tetragonal MgTl$_2$HfTe$_4$ [P4$_2$/mcm] by r2SCAN meta-GGA => theoretical density 7.085 g/cm³, mean nearest-neighbour (NN) spacing 3.008 angstrom, cell parameter a 8.484 angstrom, c-axis lattice parameter 7.307 angstrom
orthorhombic Cs$_2$PdSe$_2$ [Immm] by r2SCAN meta-GGA => theoretical density 5.375 g/cm³, mean nearest-neighbour (NN) spacing 2.978 angstrom, cell parameter a 3.862 angstrom, unit-cell edge length b 7.900 angstrom, c-axis lattice parameter 10.74 angstrom, mean bond length between the Cs site and its 17 nearest neighbours 4.042 angstrom
tetragonal La$_5$Ag$_4$Zn [P4/mmm] by r2SCAN meta-GGA => theoretical density 7.202 g/cm³, mean nearest-neighbour (NN) spacing 3.280 angstrom, cell parameter a 3.790 angstrom, c-axis lattice parameter 19.12 angstrom, mean bond length between the Zn site and its 8 nearest neighbours 3.242 angstrom
rhombohedral Pb$_3$Sc$_4$O$_9$ [R3] by GGA-PBEsol => theoretical density 7.131 g/cm³, mean nearest-neighbour (NN) spacing 2.150 angstrom, cell parameter a 5.701 angstrom, c-axis lattice parameter 23.46 angstrom, mean first-shell distance at the Pb site 2.609 angstrom
tetragonal Zr$_4$AgIn$_3$ [P4/mmm] by r2SCAN meta-GGA => theoretical density 7.938 g/cm³, mean nearest-neighbour (NN) spacing 3.084 angstrom, cell parameter a 3.139 angstrom, c-axis lattice parameter 17.35 angstrom, mean bond length between the Ag site and its 12 nearest neighbours 3.052 angstrom
Hf3GeSn2 [P3m1] by r2SCAN meta-GGA => theoretical density 8.333 g/cm³, mean nearest-neighbour (NN) spacing 2.779 angstrom, cell parameter a 4.489 angstrom, c-axis lattice parameter 19.31 angstrom, mean bond length between the Hf site and its 4 nearest neighbours 2.869 angstrom
tetragonal CoCu$_8$ [I4/mmm] by GGA-PBEsol => theoretical density 9.346 g/cm³, mean nearest-neighbour (NN) spacing 2.495 angstrom, cell parameter a 7.524 angstrom, c-axis lattice parameter 3.561 angstrom, mean bond length between the Cu site and its 12 nearest neighbours 2.512 angstrom
CoIn2TiO6 [R3] by r2SCAN meta-GGA => theoretical density 6.258 g/cm³, mean nearest-neighbour (NN) spacing 1.993 angstrom, cell parameter a 5.308 angstrom, c-axis lattice parameter 14.11 angstrom, mean bond length between the Ti site and its 6 nearest neighbours 1.996 angstrom
trigonal ZrTiSe$_2$Te$_2$ [P-3m1] by r2SCAN+rVV10 => theoretical density 5.849 g/cm³, mean nearest-neighbour (NN) spacing 2.738 angstrom, cell parameter a 3.759 angstrom, c-axis lattice parameter 12.81 angstrom, mean bond length between the Ti site and its 6 nearest neighbours 2.603 angstrom
orthorhombic Ni$_2$PtSi [Pmma] by r2SCAN meta-GGA (remark: doubtful: the cell's symmetry or starting geometry may have kept it from a lower structure) => theoretical density 11.85 g/cm³, mean nearest-neighbour (NN) spacing 2.431 angstrom, cell parameter a 3.757 angstrom, unit-cell edge length b 3.529 angstrom, c-axis lattice parameter 7.199 angstrom, mean bond length between the Pt site and its 6 nearest neighbours 2.521 angstrom
monoclinic HfPtSe$_4$ [C2/m] by r2SCAN+D3(BJ) => theoretical density 8.060 g/cm³, mean nearest-neighbour (NN) spacing 2.564 angstrom, cell parameter a 13.48 angstrom, unit-cell edge length b 3.720 angstrom, c-axis lattice parameter 6.201 angstrom, β (conventional cell) 114.0 degrees
Ta2FeCo2 [Immm] by GGA-PBEsol => theoretical density 13.35 g/cm³, mean nearest-neighbour (NN) spacing 2.362 angstrom, cell parameter a 3.804 angstrom, unit-cell edge length b 4.749 angstrom, c-axis lattice parameter 7.376 angstrom, mean bond length between the Ta site and its 15 nearest neighbours 2.841 angstrom
monoclinic Ni$_2$Ti$_3$Cu$_3$Al$_2$ [Pm] by r2SCAN meta-GGA => theoretical density 6.241 g/cm³, mean nearest-neighbour (NN) spacing 2.587 angstrom, cell parameter a 3.859 angstrom, unit-cell edge length b 3.845 angstrom, c-axis lattice parameter 9.270 angstrom, β (conventional cell) 102.0 degrees
trigonal W$_2$VS$_4$Te$_2$ [P3m1] by rev-vdW-DF2 => theoretical density 7.218 g/cm³, mean nearest-neighbour (NN) spacing 2.511 angstrom, cell parameter a 3.250 angstrom, c-axis lattice parameter 20.18 angstrom, mean bond length between the V site and its 6 nearest neighbours 2.666 angstrom
ScRh2Ga [Cmcm] by GGA-PBEsol => theoretical density 8.744 g/cm³, mean nearest-neighbour (NN) spacing 2.556 angstrom, cell parameter a 3.037 angstrom, unit-cell edge length b 11.03 angstrom, c-axis lattice parameter 7.272 angstrom, mean bond length between the Rh site and its 9 nearest neighbours 2.737 angstrom
cubic Sr$_2$FeMoSe$_6$ [Fm-3m] by GGA-PBEsol => theoretical density 5.609 g/cm³, mean nearest-neighbour (NN) spacing 2.638 angstrom, cell parameter a 9.825 angstrom, mean bond length between the Se site and its 2 nearest neighbours 2.456 angstrom
monoclinic Cu$_2$Ga$_2$STe$_3$ [Pc], P1 site ordering, fraction of unlike pairs = 42% by HSE06 hybrid DFT => theoretical density 5.622 g/cm³, mean nearest-neighbour (NN) spacing 2.458 angstrom, cell parameter a 7.185 angstrom, unit-cell edge length b 8.335 angstrom, c-axis lattice parameter 7.092 angstrom, β (conventional cell) 108.6 degrees
CrSO4 [C2/c] by GGA-PBEsol => theoretical density 2.945 g/cm³, mean nearest-neighbour (NN) spacing 1.570 angstrom, cell parameter a 7.866 angstrom, unit-cell edge length b 5.539 angstrom, c-axis lattice parameter 7.724 angstrom, β (conventional cell) 97.08 degrees
cubic Pd$_3$Si [Pm-3m] by r2SCAN meta-GGA => theoretical density 10.18 g/cm³, mean nearest-neighbour (NN) spacing 2.716 angstrom, cell parameter a 3.841 angstrom, mean bond length between the Pd site and its 12 nearest neighbours 2.716 angstrom [experiment: Pd3Si (cementite (D011), Pnma): density = 10.12 g/cm³ (calculated from X-ray cell)]
orthorhombic Mn$_2$HgS$_2$Te [Imm2] by GGA-PBEsol (remark: not the ground state) => theoretical density 5.575 g/cm³, mean nearest-neighbour (NN) spacing 2.472 angstrom, cell parameter a 4.184 angstrom, unit-cell edge length b 12.42 angstrom, c-axis lattice parameter 5.758 angstrom, mean bond length between the Mn site and its 4 nearest neighbours 2.478 angstrom
zinc-blende gallium antimonide by GGA-PBEsol => theoretical density 5.569 g/cm³, mean nearest-neighbour (NN) spacing 2.647 angstrom, cell parameter a 6.113 angstrom, minimum distance from Ga to any other atom 2.647 angstrom [experiment: density = 5.62 g/cm³ (298 K), a = 6.09 Å (single crystal, 300 K)]
orthorhombic CdBe$_4$S$_3$Te$_2$ [Imm2] by r2SCAN meta-GGA => theoretical density 4.248 g/cm³, mean nearest-neighbour (NN) spacing 2.262 angstrom, cell parameter a 3.752 angstrom, unit-cell edge length b 3.804 angstrom, c-axis lattice parameter 27.38 angstrom, mean bond length between the Be site and its 4 nearest neighbours 2.270 angstrom
tetragonal FrRb$_2$VTe$_4$ [I-42m] by HSE06 hybrid DFT => theoretical density 4.346 g/cm³, mean nearest-neighbour (NN) spacing 2.937 angstrom, cell parameter a 8.834 angstrom, c-axis lattice parameter 9.355 angstrom, mean bond length between the V site and its 4 nearest neighbours 2.492 angstrom
cubic CsRbV$_2$N$_4$ [F-43m], under biaxial strain of -3.6% in the (001) plane by HSE06 hybrid DFT => theoretical density 4.590 g/cm³, mean nearest-neighbour (NN) spacing 2.158 angstrom, minimum first-shell distance around Cs 3.322 angstrom, largest Cs–ligand distance in the first coordination shell 3.541 angstrom, ε$_{zz}$ (z normal to the (001) plane) 4.588 %